Calculated properties

We ran GGA-PBE on orthorhombic Ga2InN3 [#71] (lattice fixed to that of Sc2InN3) and found that its frequency of the lowest Γ-point optical mode (negative values denote imaginary frequencies) is -293.8 1/cm.
We ran GGA-PBE on trigonal InAl2Sb3 [#156] and found that its frequency of the lowest Γ-point optical mode (negative values denote imaginary frequencies) is 37.31 1/cm.
We ran PET-OMat-S+D3(BJ) (machine-learned potential) on 1T-hafnium(IV) sulfide (+1% uniaxial strain parallel to [11-20]) and found that its frequency of the lowest Γ-point optical mode (negative values denote imaginary frequencies) is 140.9 1/cm.
We ran PET-OMat-S (machine-learned potential) on CuGaO2 [Pna21] (-0.5% biaxial strain in the (100) plane) and found that its frequency of the lowest Γ-point optical mode (negative values denote imaginary frequencies) is 61.94 1/cm.
When AlB2-type TiB2 [P6/mmm] is calculated with GGA-PBE, the frequency of the lowest Γ-point optical mode (negative values denote imaginary frequencies) is 510.7 1/cm.
When hexagonal tripotassium antimonide (+2% (0001) biaxial strain, out-of-plane dimension fixed) is calculated with GGA-PBEsol, the frequency of the lowest Γ-point optical mode (negative values denote imaginary frequencies) is 35.29 1/cm.
When cubic RbSe4I [#216] is calculated with MACE-MPA-0 (machine-learned potential), the frequency of the lowest Γ-point optical mode (negative values denote imaginary frequencies) is -106.1 1/cm.
We ran PET-OMat-S (machine-learned potential) on Fe2CoPd [P4/mmm] (-1.5% biaxial strain in the (001) plane) and found that its frequency of the lowest Γ-point optical mode (negative values denote imaginary frequencies) is 110.2 1/cm.
When trigonal ordered Hg0.5Zn0.5S [#156] (-1.6% uniaxial strain parallel to [0001]) is calculated with GGA-PBE, the frequency of the lowest Γ-point optical mode (negative values denote imaginary frequencies) is 37.67 1/cm.
When an atomically thin sheet of CdPSe3 is calculated with PET-MAD-S 1.6+D3(BJ) (machine-learned potential), the frequency of the lowest Γ-point optical mode (negative values denote imaginary frequencies) is 16.70 1/cm.
We ran MACE-MPA-0 (machine-learned potential) on Cd4S2SeTe [P3m1] and found that its frequency of the lowest Γ-point optical mode (negative values denote imaginary frequencies) is 26.80 1/cm.
We ran MACE-MPA-0 (machine-learned potential) on cubic WO3 (tungstic oxide) [#221] (-2% uniaxial strain parallel to [001]) and found that its frequency of the lowest Γ-point optical mode (negative values denote imaginary frequencies) is -134.7 1/cm.
When tetragonal AlTiNbO6 [#102] is calculated with MACE-MPA-0 (machine-learned potential), the frequency of the lowest Γ-point optical mode (negative values denote imaginary frequencies) is -70.35 1/cm.
We ran PET-OMat-S (machine-learned potential) on monoclinic Bi3As [#8] and found that its frequency of the lowest Γ-point optical mode (negative values denote imaginary frequencies) is 48.69 1/cm.
We ran GGA-PBE on cubic trilithium bismuthide ((001)-plane biaxial strain: +1.2%) and found that its frequency of the lowest Γ-point optical mode (negative values denote imaginary frequencies) is 152.0 1/cm.
We ran LDA on orthorhombic ordered Ta0.5Nb0.5Bi [#44] and found that its frequency of the lowest Γ-point optical mode (negative values denote imaginary frequencies) is 81.62 1/cm.